crystal  case  theory  remark  result
a-InGaZnO (In:Ga:Zn = 1:4:1)  O atom (bonded to 3 Ga; 2.89 Å from the defect) at an O vacancy with one H 2.6 Å away (charge -1; as H on metal; the missing O was bonded to 1 In and 2 Ga; the metals nearest to the vacant site are Ga at 1.4 Å, In at 1.9 Å, Ga at 2.1 Å, Zn at 3.1 Å and Ga at 3.4 Å)  LAK on r2SCAN geometries  such values missed their lab check; a learned potential made the glass; metals trap two of the electrons, and in HSE06 such forms are almost never as stable as charge +1  ¹⁷O quadrupolar coupling constant C_Q 5.34 MHz
amorphous GaZnO_x (Ga/Zn = 2/1)  O atom (bonded to 3 Ga; 3.00 Å from the defect) at an O vacancy with two H 3.4 and 5.8 Å away (charge +2; as one H on metal and a hydroxyl; the missing O was bonded to 2 Ga and 1 Zn; the metals nearest to the vacant site are Ga at 1.7 Å, Ga at 2.0 Å, Zn at 2.2 Å, Ga at 3.3 Å and Zn at 3.4 Å)  DFT-r2SCAN  such values missed their lab check; a learned potential made the glass; includes a lasting rearrangement of the glass  ¹⁷O quadrupolar coupling constant C_Q 4.37 MHz; electric field gradient asymmetry parameter 0.66
a-InGaZnO (In:Ga:Zn = 2:3:1)  O atom (bonded to 2 In and 1 Ga; 3.28 Å from the defect) at interstitial H (charge -1; as a hydroxyl; nearest metals Ga at 2.3 Å, Ga at 2.3 Å, Ga at 2.7 Å, In at 2.8 Å and In at 2.9 Å)  DFT-r2SCAN  such values missed their lab check; a learned potential made the glass; metals trap two of the electrons, and in HSE06 such forms are almost never as stable as charge +1  ¹⁷O quadrupolar coupling constant C_Q 5.35 MHz; electric field gradient asymmetry parameter 0.62
amorphous InGaZnO4  O atom (bonded to 1 In, 1 Ga and 1 Zn; 2.72 Å from the defect) at an O vacancy holding one H (charge -1; as H on metal; the missing O was bonded to 2 In and 1 Zn; nearest metals In at 1.8 Å, In at 1.9 Å, Zn at 2.2 Å, Ga at 2.8 Å and Ga at 3.0 Å)  HSE06 on r2SCAN geometries  such values missed their lab check; a learned potential made the glass; the structure isn't a minimum in HSE06; it may ionize in a larger cell; metals trap two of the electrons, and in HSE06 such forms are almost never as stable as charge +1  ¹⁷O quadrupolar coupling constant C_Q 4.40 MHz
a-InGaZnO (In:Ga:Zn = 3:2:1)  O atom (bonded to 1 Ga and 2 Zn; 3.23 Å from the defect) at an O vacancy holding one H (charge -1; as H on metal; the missing O was bonded to 1 In, 1 Ga and 2 Zn; nearest metals Ga at 1.8 Å, Zn at 2.1 Å, In at 2.4 Å, Zn at 2.7 Å and Ga at 3.2 Å)  HSE06 on r2SCAN geometries  such values missed their lab check; a learned potential made the glass; it may ionize in a larger cell; metals trap two of the electrons, and in HSE06 such forms are almost never as stable as charge +1; the sign means little, as η is near 1  ¹⁷O quadrupolar coupling constant C_Q -4.15 MHz
amorphous InGaO_x (In/Ga = 1/1)  O atom (bonded to 2 In and 1 Ga; 3.18 Å from the defect) at interstitial H (charge -1; as H on metal; nearest metals In at 1.7 Å, Ga at 2.7 Å, In at 2.8 Å, Ga at 2.8 Å and Ga at 3.4 Å)  LAK on r2SCAN geometries  such values missed their lab check; a learned potential made the glass; usually not the lowest form at this charge  ¹⁷O quadrupolar coupling constant C_Q 5.39 MHz
amorphous In-Ga-Zn oxide (In:Ga:Zn = 2:1:3)  O atom (bonded to 1 In, 1 Ga and 2 Zn; 3.02 Å from the defect) at an O vacancy holding one H (charge -1; as H on metal; the missing O was bonded to 1 In and 3 Zn; nearest metals Zn at 2.0 Å, Zn at 2.2 Å, In at 2.2 Å, Zn at 2.4 Å and Zn at 3.2 Å)  HSE06 on r2SCAN geometries  such values missed their lab check; a learned potential made the glass; it may ionize in a larger cell; metals trap two of the electrons, and in HSE06 such forms are almost never as stable as charge +1; the sign means little, as η is near 1  ¹⁷O quadrupolar coupling constant C_Q -2.06 MHz
amorphous GaZnO_x (Ga/Zn = 1/1)  O atom (bonded to 2 Ga and 1 Zn; 2.53 Å from the defect) at an O vacancy with one H 2.4 Å away (charge -1; as H on metal; the missing O was bonded to 1 Ga and 2 Zn; the metals nearest to the vacant site are Ga at 1.4 Å, Zn at 1.6 Å, Zn at 1.7 Å, Ga at 3.3 Å and Ga at 3.4 Å)  HSE06 on r2SCAN geometries  such values missed their lab check; a learned potential made the glass; metals trap two of the electrons  ¹⁷O quadrupolar coupling constant C_Q 3.58 MHz
amorphous InGaO_x (In/Ga = 1/2)  O atom (bonded to 2 In and 1 Ga; to 2 In and 2 Ga without the defect; 2.88 Å from the defect) at interstitial H (charge -1; as a hydroxyl; nearest metals Ga at 2.4 Å, Ga at 2.5 Å, Ga at 2.5 Å, In at 2.9 Å and Ga at 3.2 Å)  HSE06 on r2SCAN geometries  such values missed their lab check; a learned potential made the glass; metals trap two of the electrons, and in HSE06 such forms are almost never as stable as charge +1; the sign means little, as η is near 1  ¹⁷O quadrupolar coupling constant C_Q -4.15 MHz
amorphous GaZnO_x (Ga/Zn = 1/5)  O atom (bonded to 4 Zn; 3.19 Å from the defect) at interstitial H (charge +1; as a hydroxyl; nearest metals Zn at 2.3 Å, Zn at 2.3 Å, Zn at 2.5 Å, Zn at 2.6 Å and Zn at 2.6 Å)  HSE06 on r2SCAN geometries  such values missed their lab check; a learned potential made the glass  ¹⁷O quadrupolar coupling constant C_Q 2.92 MHz
glassy Ga<sub>2</sub>O<sub>3</sub>  O atom (bonded to 3 Ga; to 4 Ga without the defect; 1.80 Å from the defect) at an O vacancy (charge +2; the missing O was bonded to 4 Ga; nearest metals Ga at 2.0 Å, Ga at 2.1 Å, Ga at 2.5 Å, Ga at 2.7 Å and Ga at 3.1 Å)  DFT-r2SCAN  such values missed their lab check; a learned potential made the glass; the sign means little, as η is near 1  ¹⁷O quadrupolar coupling constant C_Q 3.63 MHz; electric field gradient asymmetry parameter 0.90
amorphous In-Ga oxide (In:Ga = 3:1)  O atom (bonded to 1 In and 2 Ga at 1.85 to 2.26 Å), defect-free, quenched sample 7  LAK on r2SCAN geometries  such values missed their lab check; a learned potential made the glass  ¹⁷O quadrupolar coupling constant C_Q 3.52 MHz
amorphous InGaO_x (In/Ga = 2/1)  O atom (bonded to 4 In at 2.17 to 2.29 Å), defect-free, quenched sample 7  r2SCAN with semicore states  such values missed their lab check; a learned potential made the glass  ¹⁷O quadrupolar coupling constant C_Q -2.12 MHz
amorphous InGaO_x (In/Ga = 1/5)  O atom (bonded to 2 In and 1 Ga; 2.52 Å from the defect) at interstitial H (charge +1; as a hydroxyl; nearest metals Ga at 2.4 Å, In at 2.6 Å, Ga at 2.7 Å, Ga at 2.9 Å and Ga at 3.0 Å)  DFT-r2SCAN  such values missed their lab check; a learned potential made the glass  ¹⁷O quadrupolar coupling constant C_Q 4.69 MHz; electric field gradient asymmetry parameter 0.64
amorphous In-Zn oxide (In:Zn = 1:5)  O atom (bonded to 4 Zn at 1.92 to 1.98 Å), defect-free, quenched sample 6  LAK on r2SCAN geometries  such values missed their lab check; a learned potential made the glass; the sign means little, as η is near 1  ¹⁷O quadrupolar coupling constant C_Q -2.12 MHz
amorphous InZnO_x (In/Zn = 2/1)  O atom (bonded to 3 In at 2.13 to 2.17 Å), defect-free, quenched sample 5  r2SCAN with semicore states  such values missed their lab check; a learned potential made the glass  ¹⁷O quadrupolar coupling constant C_Q 4.51 MHz